crystal  space group  system  functional  remark  result
Ge-H bond cleavage of cluster GeH(SiH3)2-H (SiGe model) by F⁻(aq) with NH4⁺(aq)  -  3 further explicit waters, etchant at 1 mol/L, its parts already together, direct path with no adduct  PBE0-D3(BJ)/SMD//B3LYP-D4  this method missed its lab check; ωB97M-V's barriers for Ge and SiGe are far above those from measured etch rates  maximum Gibbs energy rise from the reactants or any minimum to a later transition state at 25 °C 142.8 kJ/mol; log10 of the Eyring rate constant per bond (s⁻¹) at 25 °C and 1 M preassociated etchant -12.2
tetragonal N3Ta4  I4/mmm  migration of the manganese interstitial, vacancy-ordered rock-salt structure  DFT (r2SCAN)  not checked against measurements; the ideal crystal is unstable in this method; a lower path may be missing  migration barrier in all three dimensions 2.27 eV; dissolution energy of Mn at the rate-limiting saddle point (reference: bulk manganese) 7.46 eV
gaseous PH(SiH3)  -  name: hydrido(silyl)phosphorus  binary-encounter-Bethe (BEB) theory on G0W0 levels//ωB97X-D3(BJ)  this method missed its lab check  total electron-impact ionization cross section at the peak 9.13 Å²
wurtzite ZnO doped with Zr (4.17% of cation sites), charge-compensated by cation vacancies (4.17% of cation sites)  -  stress-free, one quasi-random Zn44Zr2O48 cell, uniform polarization reversal through the layered hexagonal structure  HSE06 on r²SCAN+rVV10 geometries  not checked against measurements  polarization reversal barrier 90.2 meV per formula unit
polar Pca2₁ phase of HfO2 with 6.25 cat.% Ti  -  clamped to the polar phase's (001) plane at 0% biaxial strain, in its own lowest orientation, one quasi-random Hf30Ti2O64 cell  r²SCAN+rVV10  -  mean net Bader charge of Ti 2.36 e; mean net Bader charge of Hf 2.73 e; mean net Bader charge of O -1.35 e
wurtzite ZnS with Cd on 41.7% of the cation sites  -  stress-free, one quasi-random Zn28Cd20S48 cell  DFT (LDA)  not checked against measurements  lattice parameter a 3.874 Å; c lattice parameter 6.350 Å
gas-phase ligand exchange between HfF4 and SiH(CH3)3 to form HfHF3 and SiF(CH3)3  -  -  ωB97X-D3(BJ)  -  bond length r(Hf–F) (reactant 1, reacting bond) 1.90 Å; Mayer bond index for the Hf-F bond that reacts in the first reactant 0.98; Hirshfeld partial charge on the Hf atom of the first reactant 1.07 e; second reactant's reacting Si–H bond length 1.49 Å; Mayer bond order of the reacting Si-H bond in the second reactant 0.94; Hirshfeld charge of the silicon atom in the second reactant 0.36 e
SiO2/Si(001) stack  -  O atom (bonded to 2 Si at 1.61 to 1.63 Å with an angle of 152°; 3.2 Å from the defect's centre; 0.4 Å into the amorphous SiO2 from the interface) at a regular Si-Si bond with added H (charge +1; 0.1 Å into the Si from the interface) in a stack  r²SCAN ΔSCF on HSE06 geometries  atoms' shifts narrowly missed their lab check; one small model of the interface; the passivant doesn't stay bonded at the defect; the named bond stays whole, and another breaks  O 1s XPS peak shift toward higher binding energy from the average position inside the amorphous SiO2 before the defect is introduced -0.28 eV
lone Bi adatom at a square-microfaceted A step on Ni(111)  -  -  transition-state theory on RPBE  the same calculation in r2SCAN+rVV10 missed its lab check on barriers  per-path rate constant for interlayer hopping down the step at 25 °C 4000 s⁻¹; per-path rate constant for interlayer hopping down the step at 100 °C 190000 s⁻¹; per-path rate constant for interlayer hopping down the step at 250 °C 1.6e+07 s⁻¹; per-path rate constant for interlayer hopping down the step at 400 °C 1.9e+08 s⁻¹
gas-phase ligand exchange between GeH2Cl2 and AlH3 to form GeH3Cl and AlH2Cl  -  -  transition-state theory with Eckart tunneling on r²SCAN-D4//ωB97X-D3(BJ)  not checked against measurements; overstated, as the saddle lies below the reactants  log10 k at 100 °C (high-pressure limit, k in cm³ molecule⁻¹ s⁻¹) -10.3; log10 k at 200 °C (high-pressure limit, k in cm³ molecule⁻¹ s⁻¹) -10.8; log10 k at 300 °C (high-pressure limit, k in cm³ molecule⁻¹ s⁻¹) -11.2; log10 k at 400 °C (high-pressure limit, k in cm³ molecule⁻¹ s⁻¹) -11.5
clean CoO(100) surface  -  reaction CoCl2(NH3)* + 2 H* (on O) → Co vacancy holding 2 H + CoCl2(NH3)(g) at a top Co atom (originally bonded to 5 O), 1.42 nm² cell  rev-vdW-DF2//r²SCAN+rVV10  not checked against measurements; a structure isn't fully relaxed; its electronic state is in doubt  E_des(etch product) 2.49 eV
a-GaZnO (Ga:Zn = 1:5)  -  O atom (bonded to 1 Ga and 3 Zn; 3.30 Å from the defect) at interstitial H (charge -1; as H on metal; nearest metals Zn at 1.6 Å, Ga at 2.6 Å, Zn at 2.7 Å, Zn at 3.0 Å and Ga at 3.0 Å)  DFT (r2SCAN)  not checked against measurements; a learned potential made the glass; usually not the lowest form at this charge; includes a lasting rearrangement of the glass; without the cell's charged background, about 0.2 eV higher per unit of positive charge; with the core hole its sign may differ  ΔE_B(O 1s, initial state) with respect to the pristine-film O average -0.37 eV; ΔE_B(O 1s, initial state) with respect to the same site in the defect-free cell 0.03 eV
an As vacancy with added O near the interface of Al2O3 on As-terminated In0.5Ga0.5As(001)  -  1.1 Å into the In0.5Ga0.5As from interface 1, the upper As-terminated (001) face of In0.5Ga0.5As against Al2O3  DFT (r2SCAN)  one site in one model; shallow levels aren't counted  q (E_VBM ≤ E_F ≤ E_CBM, In0.5Ga0.5As) 1 e
the reactant complex of the gas-phase ligand exchange MoHCl4 + BH3 → MoH2Cl3 + BH2Cl  -  doublet  PW6B95-D3(BJ)//ωB97X-D3(BJ) (ωB97X-V for some structures)  not checked against measurements  enthalpy at 298 K with respect to the infinitely separated reactants -84.4 kJ/mol
an extra Sb atom in amorphous SiBCN with 8% H  -  charge +4, Fermi level at mid-gap, mean over cells' lowest sites  HSE06 on r²SCAN geometries  not checked against measurements; the glass is a bond-switching model; the guest binds to a flaw of the glass in some cells; the glass settled further in some cells  solution energy referenced to the isolated Sb atom 2.84 eV
amorphous TiSi2O6  -  one Ar atom, at one cell's lowest site, centred 3.23 Å from the nearest atom of the undisturbed glass, closest contact Ar to O 3.25 Å  PBE0-D3(BJ) on r²SCAN+rVV10 geometries  not checked against measurements; a learned potential made the glass  ΔE_sol (free gas → dissolved state, negative if exothermic) -0.25 eV